CoPd5 (Cmmm, orthorhombic), pressurized to 2.5 GPa by r²SCAN (remark: doubtful) => electronic DOS in a window of about ±0.2 eV centered on the Fermi energy 0.953 states/eV per atom
CaCdO2 (P4/mmm, tetragonal) by PBEsol => polycrystalline shear modulus in the Voigt-Reuss-Hill approximation 66.39 GPa, E_Hill 169.8 GPa, elastic constant C11 214.6 GPa, elastic constant C12 90.17 GPa, elastic constant C13 78.66 GPa
Cd3SiO (Imma, orthorhombic), at the lattice parameters of Ca3SiO by r²SCAN => electronic DOS in a window of about ±0.2 eV centered on the Fermi energy 0.168 states/eV per atom
TiReSe4 (P2/m, monoclinic) by MVS => electronic DOS in a window of about ±0.2 eV centered on the Fermi energy 0.459 states/eV per atom
TiMo3W2PtCu (Pm, monoclinic) by EAM (force field) => volume 16.0 Å³ per atom
CsHI2 (I4/mcm, tetragonal), uniaxial strain ∥ [100]: -0.5% by PBEsol => m_e* 0.71 m0
MgGeF6 (P-31c) by SCAN => m_e* 0.62 m0
Nb3Cu (Cmmm, orthorhombic) by r²SCAN => volume 16.5 Å³ per atom
BaAg2Si (P63/mmc, hexagonal) by r²SCAN => ρ 6.249 g/cm^3, average distance from each atom to its closest neighbor 2.842 Å, a 4.545 Å, c-axis lattice parameter 11.33 Å, mean bond length between the Ag site and its 7 nearest neighbours 2.833 Å
Al3SbO7 (R3m, rhombohedral), at the lattice parameters of Al3PO7 by HSE06 => computed smallest direct gap 3.931 eV, hole effective mass (harmonic mean over directions) 1.942 m0
Fe5PtNi6 (Cmmm, orthorhombic) by PET-OMat-S (machine-learned potential) => volume 11.6 Å³ per atom
Bi5GeS5 (C2/m) by r²SCAN => electronic DOS in a window of about ±0.4 eV centered on the Fermi energy 0.370 states/eV per atom
Cs2AuH5 (I4mm, tetragonal), -3% (001) biaxial strain by MS2 => hole effective mass (harmonic mean over directions) 1.407 m0, elastic strain energy 2.759 meV/atom, avg. in-plane stress (+ = tension) -0.551 GPa
Sn4S5Se2Te (P3m1, trigonal) by r2SCAN+D3(BJ) => formation enthalpy -0.45 eV atom⁻¹
GeC (R3m, rhombohedral) by r²SCAN => computed smallest direct gap 3.499 eV
Ag2HfTeO6 (Fm-3m) by HSE06 => computed energy band gap 3.38 eV